Q: What does r²SCAN+rVV10 give for the ligand transfer F* + Al(NMe2)3 → NMe2* + AlF(NMe2)2, which hands NMe2 to a top Zn atom (originally bonded to 4 F and 1 O) on fluorinated wurtzite ZnO(10-10), with 11.9 F per nm² (1.34 nm² cell) (remark: not checked against measurements; its electronic state is in doubt; the surface is metastable, as it has a lower form)?
A: The energy of the most strongly bound state found (relative to the separated reactants) is -3.54 eV and the reaction energy (from the most strongly bound state found to the separated products) is 2.47 eV.

Task: estimate the ωB97M-V//r²SCAN+rVV10 result for the ligand transfer F* + SiCl(CH3)3 → Cl* + SiF(CH3)3, which hands Cl to a top Al atom (originally bonded to 5 F) on α-AlF3(01-12) at its fivefold site (1.92 nm² cell) (remark: not checked against measurements).
Answer: energy of the most strongly bound state found (relative to the separated reactants) -1.88 eV

Task: estimate the HSE06-D3(BJ)//r²SCAN+rVV10 result for the ligand transfer F* + HBr → Br* + HF, which hands Br to a top In atom (originally bonded to 3 O and 3 F) on fluorinated bixbyite In2O3(111), with 3.4 F per nm² (1.78 nm² cell) (remark: not checked against measurements).
Answer: energy of the most strongly bound state found (relative to the separated reactants) -2.13 eV and reaction energy (from the most strongly bound state found to the separated products) 1.06 eV

Q: What does r²SCAN+rVV10 give for the ligand transfer F* + Al(CH3)3 → CH3* + AlF(CH3)2, which hands CH3 to a top Zr atom (originally bonded to 6 F; already with 1 CH3 in place of as many F) on (100)-oriented β-ZrF4 surface (A = 1.54 nm² per surface cell) (remark: not checked against measurements)?
A: The energy of the most strongly bound state found (relative to the separated reactants) is -1.45 eV.